First-principles data

| compound | space group | case | experiment | functional | remark | result |
|---|---|---|---|---|---|---|
| ordered Al0.5Ga0.5Sb | #115 | - | - | DFT (LDA) | - | lowest ω_opt(Γ) (< 0 if imaginary) 58.04 cm⁻¹ |
| MnFeNi2 | #47 | under biaxial strain of -1.5% in the (010) plane | - | DFT-PBEsol | - | first-shell Fe bond distance (max.) 2.481 Å; out-of-plane strain normal to (010) 1.487 % |
| LaTi2RuO6 | #8 | - | - | SevenNet-l3i5 (machine-learned potential) | doubtful | ΔEf -2.4 eV per atom |
| ordered Mg0.5Zn0.5O | #156 | under biaxial strain of +2.4% in the (0001) plane | - | RPBE | without LO-TO splitting | top zone-centre optical mode 498 cm⁻¹ |
| TaMoTe4 | P-6m2 | +1.2% biaxial strain in the (0001) plane | - | rev-vdW-DF2 | - | out-of-plane strain normal to (0001) -0.856 % |
| Fe2TiO5 | Cmcm | - | - | PBE+U | - | total magnetic moment per atom 0.0 μB per atom |
| ZrSSe | - | free-standing 2D crystal, -1.6% equibiaxial in-plane strain | - | vdW-DF-C09 | - | harmonic average of the effective mass of holes over crystal directions 0.186 m_0; E_strained − E_unstrained 5.974 meV atom⁻¹; mean in-plane 2D stress (positive = tensile) -1.607 N/m |
| ordered In0.75Ga0.25Bi | #215 | - | - | PET-OMat-S (machine-learned potential) | - | G_VRH 12.98 GPa; Hill-averaged Young's modulus 34.19 GPa; C11 41.84 GPa; C12 25.78 GPa; C44 17.91 GPa; ν_VRH 0.317 |
| wurtzite gallium nitride | #186 | in the AlN lattice | unstrained GaN (2H, P63mc): static permittivity = 8.9 | DFT-r2SCAN | - | static dielectric constant ε0 9 |
| zinc silicon nitride | #187 | - | - | LDA (VWN) | - | density of states within about 0.2 eV of the Fermi energy 0.272 states/eV per atom; mean carrier speed at the Fermi energy 5.148 10⁵ m/s |
| La3Co2Ga5Sn4 | Immm | - | - | DFT-PBE | - | ΔEf -0.5 eV per atom |
| AlBNP | P3m1 | -2% biaxial strain in the (0001) plane | - | DFT-PBEsol | - | calculated bandgap 0.8 eV |
| wurtzite cadmium sulphide | #186 | under biaxial strain of -1.6% in the (0001) plane | - | PET-MAD-S 1.6+D3(BJ) (machine-learned potential) | - | lowest ω_opt(Γ) (< 0 if imaginary) 37.07 cm⁻¹ |
| WTiV2O8 | #12 | uniaxially strained by +4.5% along [100], zero transverse strain | - | PET-OMat-S (machine-learned potential) | - | E_strained − E_unstrained 16.62 meV atom⁻¹; uniaxial stress (tension positive) 10.22 GPa |
| Co2Cu | I4/mcm | - | - | DFT-PBEsol | - | total magnetic moment per atom 1.1 μB per atom |
| NaBrF2 | R-3m | - | - | MS2 | - | CBM effective mass 0.90 m_0 |